Simulation summary

## strontium zinc antimonide SrZnSb2 (P4/nmm), neutral antimony-on-zinc antisite, 32-atom cell, from the pure elements
PET-OMat-S (machine-learned potential) results
formation enthalpy: 1.85 eV

## YAgS2 (P212121), Zr substituting for Y, 25% Zr
DFT (LDA) results
remark: doubtful
net spin magnetisation per cell: 0.064 μ_B
largest single-site spin moment (m_max): 0.026 μ_B